{"compound": "bcc Mo(110) / 7.1 Cl atoms per nm² / bcc W(110) junction", "system": "bottom layer first, strain at most 0.3%, close-packed rows parallel", "method": "r²SCAN", "remark": "an idealized interface; a lower structure may exist", "electrons lost per unit area by the Cl (Bader analysis, negative if gained) [e/nm²]": -5.2}
{"compound": "Mo/Mo via interface, bcc (110) on both sides, with 12.5 Cl atoms/nm² at the interface", "system": "from bottom to top, no twist between close-packed directions", "method": "r²SCAN", "remark": "an idealized interface", "electrons lost per unit area by the Cl (Bader analysis, negative if gained) [e/nm²]": -7.8}